DFT results

crystal	space group	system	theory	remark	result
WSi2C3	No. 156	tin atom occupying a carbon lattice site (next to 1 Si and 3 W), x_Sn = 8.33%	DFT-PBEsol	doubtful: the cells may differ in a second way, such as a distortion that only some of them made, so their differences needn't come from the stated change	average DOS within approximately ±0.4 eV of the Fermi level 0.278 states/eV per atom
Ni2PdFe2Mn	-	slab model of the (110) surface, with a thickness of about 7 Å, orientation given in the ordered crystal's own axes	HSEsol	-	computed band gap E_g 0.00 eV
InPtY2	-	slab model of the (110) surface, thickness: approx. 10 Å, indexing: ordered cell, substitution: Ga for outermost In	rev-vdW-DF2	-	WF 3.48 eV
CuBaO6I	No. 149	sulfur atom occupying an oxygen lattice site, x_S = 16.7%	r²SCAN+D3(BJ)	-	cell spin magnetic moment 2 μ_B; maximum local spin moment 0.908 μ_B
Co5CuGa4	P4/mmm	(110) surface, 8.0 Å film	BEEF-vdW	-	computed band gap E_g 0.00 eV
ordered In0.8Al0.2P0.4Sb0.6(010) surface	No. 44	4.4 Å thin film	WC	-	computed band gap E_g 0.45 eV
NiCoTa(100) surface	No. 107	7.8 Å thin film	PBEsol+DMFT	-	maximum long-time d-shell magnetic moment in the paramagnetic phase 0.642 μ_B; largest equal-time local magnetic moment of any d shell 1.515 μ_B; m*/m_band 1.795
HgI2	-	ultrathin sheet	DFT-PBEsol	-	ionization potential 6.37 eV
Mo4V5	No. 139	-	DFT-PBEsol	-	compression modulus 233 GPa
MoN2(11-20) surface	No. 187	14.4 Å thin film	DFT-PBEsol	-	surface energy σ 3.33 J/m^2
SnIrSe4	No. 12	chlorine atom occupying a selenium lattice site (next to 1 Ir and 2 Sn), on 1 of 24 sublattice sites	HSE06+D3(BJ)	-	average DOS within approximately ±0.4 eV of the Fermi level 0.419 states/eV per atom
Zn2RhLa6	No. 189	neutral interstitial zinc, 27-atom supercell, elemental reference states	PET-OMat-S (machine-learned potential)	-	formation energy -0.40 eV
Cu2Pd6Ge(10-10) surface	No. 189	12.5 Å thin film	DFT-PBEsol	-	surface energy σ 1.63 J/m^2
BiSrF5	No. 15	-	SevenNet-l3i5 (machine-learned potential)	-	mean atomic volume 15.1 A^3/atom
karrooite (Ti2MgO5)	No. 63	gallium atom occupying a magnesium lattice site, on 1 of 6 sublattice sites	DFT (r2SCAN)	-	unit-cell parameter a 3.727 Å; unit-cell edge length b 9.718 Å; c lattice constant 10.04 Å; average distance from the impurity site to the 6 nearest atoms 2.030 Å; ΔV_atom/V_atom 0.100 %
CoMnGe(010) surface	No. 62	3.7 Å thin film	DFT (r2SCAN)	-	magnetic moment 1.87 μB/atom